First-principles data

Calculations on the initial uptake of (cyclopentadienyl)tris(dimethylamido)zirconium with no inhibitor on bare TiN(100) surface relative to an amorphous Si3N4 surface with NH2 and NH densities of 4.3 and 4.3 nm⁻² (precursor pressure of 10 Pa) with transition-state theory on r2SCAN+rVV10 (no better than guessing on published processes) (remark: this method missed its lab check on sticking probabilities; first steps on ideal surfaces, not a film's selectivity; one patch of a glass that a learned potential made; the slab has a lower form; this approach missed its lab check on selectivity; uptake on TiN(100) may be too high) yield a lg of the uptake rate on TiN(100) relative to that on Si3N4, at 150 °C of 1.3, a lg of the uptake rate on TiN(100) relative to that on Si3N4, at 250 °C of 2.6 and a lg of the uptake rate on TiN(100) relative to that on Si3N4, at 350 °C of 3.3.